Within r²SCAN+rVV10, the reaction HfI4 → HfI3* + I* at a full inhibitor layer of acetic acid (bound by AcOH → C2H3O2* + ½ H2; 7.6 per nm²), less one molecule per cell, on bare Ru(0001) (1.57 nm² cell) (remark: not checked against measurements; from a constrained structure, not a true saddle; the top may be a constrained point on the way into the layer) is found to have a TS energy relative to separated reactants of -0.04 eV and a shift of the transition-state energy by the inhibitor, inhibited less uninhibited surface, each at its best site of 5.54 eV.
Within PBEsol on rescaled r²SCAN geometries, a suspended 2.1 nm diameter [111]-oriented nanowire of Al (space group Fm-3m) (151 atoms per repeat) is found to have a N(E_F) of 0.488 states/(eV atom).
Within r²SCAN, Si3N4 (space group P63/m) (β-Si3N4-type structure, in shear on (01-10) along [0001], other stresses relaxed) is found to have an E_strain at shear strain γ = 21% of 149.4 meV atom⁻¹, an E_strain at shear strain γ = 23.1% of 178.6 meV atom⁻¹, an E_strain at shear strain γ = 23.8% of 189.6 meV atom⁻¹, an E_strain at shear strain γ = 24.5% of 199.1 meV atom⁻¹ and an E_strain at shear strain γ = 24.9% of 205.6 meV atom⁻¹.
B in an interstitial position (B_i) in baddeleyite-type HfO2 (net spin 0 μB at charge +1 and 1 μB at charge 0) was studied in HSE06 (remark: one charge is never the lowest (negative U)), where its E(+1/0) - E_VBM equals 5.02 eV and its E_CBM - E(+1/0) equals 0.70 eV.
the V_O+H complex in a-GaZnO with Ga:Zn = 2:1 (mean over sites, Fermi level at the conduction band minimum, against ½O2 and ½H2) was studied in r²SCAN (remark: a learned potential made the glass; not checked against measurements), where its formation energy at charge +1 equals 3.77 eV.
the reaction Al(CH3CH(CH2)CH3)(acac)* → Al(CH3CH(CH2)CH3)* + acac* on Al-terminated θ-CuAl2(001) (acac: acetylacetonate) was studied in harmonic transition-state theory on r²SCAN+rVV10//rev-vdW-DF2 (remark: the same calculation in rev-vdW-DF2 missed its lab check on barriers; the surface itself rearranges; DFT didn't follow the whole path), where its 300 °C reverse rate constant per site at unit coverages, log10(k/s⁻¹) equals 8.5.
Migration of the F interstitial in cubic BN (path: the lowest for long-range travel, charge -1) was studied in HSE06 (remark: depends on the cell's size; not checked against measurements), where its diffusion barrier equals 1.21 eV, its migration volume (positive if pressure raises the barrier) equals 1.8 Å^3, its biaxial strain sensitivity of the activation energy for migration, (001) plane, tension positive, signed minimum over orientations equals -88 meV/%, its maximum ∂E_m/∂ε_biax over orientations, (001) plane, tensile strain positive equals -64 meV/%, its (∂E_m/∂ε)_min over orientations, uniaxial stress along [110], tension positive equals -286 meV/% and its highest change in migration barrier per unit tensile strain over all orientations, uniaxial stress along [110] equals 197 meV/%.
a neutral P atom interacting with a neutral Mo atom in vacuum (lowest electronic state found, relative to the separate atoms) was studied in scalar-relativistic PBE0 (remark: not checked against measurements), where its pair interaction energy at an interatomic distance of 0.5 Å equals 1186.2 eV, its pair interaction energy at an interatomic distance of 0.6 Å equals 677.0 eV, its pair interaction energy at an interatomic distance of 0.7 Å equals 417.5 eV, its pair interaction energy at an interatomic distance of 0.8 Å equals 266.5 eV, its pair interaction energy at an interatomic distance of 0.9 Å equals 170.3 eV and its pair interaction energy at an interatomic distance of 1 Å equals 107.5 eV.